DFT results

ordered Hf0.5Ti0.5N (space group #12), cell parameters taken from HfZrN2 by r²SCAN+rVV10 => density of states within about 0.2 eV of the Fermi level 0.348 states/eV per atom